According to HSE06, the (Be_Ga–As_N) defect complex in wurtzite gallium nitride (charge 0, spin 1/2, about Cs symmetry, nucleus: As with 1 Be at 2.28 Å and 3 Ga at 2.29 to 2.30 Å, part of the defect and with the most spin) has a CQ(⁷⁵As) of 214 MHz, a ηQ of 0.03, a site spin magnetisation (Voronoi-cell integration) of 0.464 electrons, an integrated s spin density inside the atomic PAW sphere of 0.014 electrons and an integrated p spin density inside the atomic PAW sphere of 0.289 electrons.
At the HSE06 level, interstitial Ta in zinc-blende GaAs [F-43m] (charge +2, spin 3/2, about Td symmetry, nucleus: As with 4 Ga at 2.45 to 2.46 Å, 6.34 Å from the atom with the most spin, mean of 24 alike) shows a CQ(⁷⁵As) of 7.25 MHz, a ηQ of 0.83, a site spin magnetisation (Voronoi-cell integration) of 0.003 electrons and an integrated p spin density inside the atomic PAW sphere of 0.002 electrons.